First-principles data

According to DFT (PBEsol), a W2Mo(0 1 0) slab (space group Fmmm, No. 69) (11.1 Å film) has a workfunction of 4.8 eV.